## NH3 adsorbate on Ru(10-15) predosed with 1.2 dmbd per square nanometre, 1.69 nm² cell, dmbd: 2,3-dimethylbutadiene
RPBE//rev-vdW-DF2 results
remark: the same calculation in rev-vdW-DF2 missed its lab check on clean surfaces; the clean surface's cell may differ in width
ΔΔE_ads vs. clean surface (positive = weaker binding): 0.15 eV

## CH2OH_ad on the molybdenum (321) facet already bearing Cp ligands at a surface density of 2.4 nm⁻², simulation cell of 1.67 nm² in the surface plane
optB88-vdW//rev-vdW-DF2 results
remark: the same calculation in rev-vdW-DF2 missed its lab check on clean surfaces; the layer has a lower arrangement that the search missed; the clean surface's cell may differ in width
ΔΔE_ads vs. clean surface (positive = weaker binding): 0.59 eV

## CH3CH2O adsorbed on Ir(111) precovered with 2.5 Me-amd per nm², 1.61 nm² cell, Me-amd: N,N'-dimethylacetamidinate
r²SCAN+rVV10//rev-vdW-DF2 results
remark: the same calculation in rev-vdW-DF2 missed its lab check on clean surfaces; the clean surface's cell may differ in width
ΔΔE_ads vs. clean surface (positive = weaker binding): 0.12 eV